Simulation summary

| crystal | case | functional | remark | ΔETS (vs. separated reactants) [eV] | activation energy from the adsorbed state [eV] | ΔETS, inhibited minus uninhibited surface, each at its best site [eV] | ΔE_rxn (separated reactants → adsorbed products) [eV] |
|---|---|---|---|---|---|---|---|
| clean W(110) | reaction Ru(EtCp)2 → C14H17Ru* + H* (by C-H scission; Ru(EtCp)2 = bis(ethylcyclopentadienyl)ruthenium) at a full inhibitor layer of aniline (bound by aniline → C6H6N* + ½ H2; 2.0 per nm²), less one molecule per cell,, simulation cell cross-section 1.48 nm² | optB88-vdW//r2SCAN+rVV10 | not checked against measurements | -2.48 | 0.40 | 0.65 | -3.40 |